Calculated properties

When magnesium at the boron position (MgB) in h-BN (at the measured lattice, charge 0, spin 1/2, about C1 symmetry, nucleus: N with 2 B at 1.39 to 1.41 Å and 1 Mg at 1.93 Å, 2.72 Å from the atom with the most spin) is calculated with r2SCAN on HSE06 geometries (remark: in a test radical the isotropic part was over 25% off the all-electron value), the a_iso(¹⁴N) is 27.9 MHz and the ¹⁴N dipolar HFCC A_dip (A∥ = A_iso + 2A_dip) is 10.6 MHz. We ran DD-PBE0 on HSE06 geometries on a lithium–zinc defect pair (LiAl–ZnAl) in AlN (charge 0, spin 3/2, about Cs symmetry, nucleus: N with 3 Al at 1.86 to 1.87 Å and 1 Li at 2.02 Å, 3.29 Å from the atom with the most spin) and found that its a_iso(¹⁴N) is 5.12 MHz, its ¹⁴N dipolar HFCC A_dip (A∥ = A_iso + 2A_dip) is 2.29 MHz, its e²Qq/h (¹⁴N) is 0.70 MHz and its spin density integrated over the atom's Voronoi cell is 0.182 electrons. We ran PBEsol on HSE06 geometries on selenium at the nitrogen position (SeN) in β-Si₃N₄ (charge +2, spin 1/2, on the N site with 3 Si at a mean 1.73 Å, about C3h symmetry, nucleus: N with 3 Si at 1.73 Å, 5.76 Å from the atom with the most spin, mean of 2 alike) and found that its a_iso(¹⁴N) is 0.61 MHz, its ¹⁴N dipolar HFCC A_dip (A∥ = A_iso + 2A_dip) is 0.97 MHz, its e²Qq/h (¹⁴N) is -1.89 MHz and its spin density integrated over the atom's Voronoi cell is 0.018 electrons. We ran DD-PBE0 on HSE06 geometries on an oxygen–vacancy defect pair (ON–VN) in GaN (charge +1, spin 1/2, about Cs symmetry, nucleus: N with 4 Ga at 1.94 Å, 4.83 Å from the atom with the most spin, mean of 2 alike) and found that its a_iso(¹⁴N) is 16.2 MHz, its ¹⁴N dipolar HFCC A_dip (A∥ = A_iso + 2A_dip) is 1.89 MHz, its e²Qq/h (¹⁴N) is 0.37 MHz and its spin density integrated over the atom's Voronoi cell is 0.041 electrons.